HSE06 hybrid DFT run on Sn2PtS5Se, neutral Sn vacancy (next to 6 S) in a sheet, 27-atom cell (remark: doubtful) finished: ionization potential (IP) = 6.0 eV
DFT (PBEsol) run on Ba₄NiSbO₈ in P2/m, no. 10 (remark: doubtful: it relaxed to a cell whose proportions differ from the given one's by over 8%) finished: calculated maximum gap around the Fermi energy = 1.262 eV, calculated electronic gap between occupied and empty levels = 0.000 eV
HSE06 hybrid DFT run on Sc₅RuNi₂ in I4/mcm, no. 140 finished: electronic DOS in a window of about ±0.4 eV centered on the Fermi energy = 0.619 states/eV per atom
rMS-RPBEl run on SrCo₂PAs in I4mm, no. 107, (100) slab, 5.7 Å film (remark: doubtful) finished: work function φ = 3.5 eV